Computed values

GGA-PBEsol predicts that BaMn2As2 in I4/mmm has a volume of 20.9 Å³ per atom.

GGA-PBEsol gives CrCu2ZnN in P4/mmm a volume of 11.2 Å³ per atom.

GGA-PBEsol predicts that ZnCd₅S₅Te in #156 has a lattice constant a of 4.133 Å, a lattice constant c of 20.50 Å, a density of 5.013 g/cm³ and a mean distance to the nearest neighbour of 2.499 Å.

MACE-MPA-0 (machine-learned potential) gives Tl2CuCl2Br2 in I4/mmm (-1% biaxial strain in the (110) plane) an energy relative to the unstrained cell of 0.578 meV/atom and a mean in-plane stress, positive in tension of -0.324 GPa.